Simulation summary

Crystal & Case & Functional & Shortest chromium–carboxyl oxygen bond length [Å] & Longest Cr–O(carboxyl) bond length [Å] & Bond length R(Cr–O$_{oxo}$) [Å] & Cr–O distance to the aqua ligand [Å] \\
\hline
aqueous [CrO2(C2O4)(H2O)] & distorted trigonal bipyramidal, singlet, ligand bound by 2 carboxyl O; ligand, in any protonation state: oxalate & B3LYP-D4/C-PCM with no outer waters & 1.878 & 1.897 & 1.558 & 2.035 \\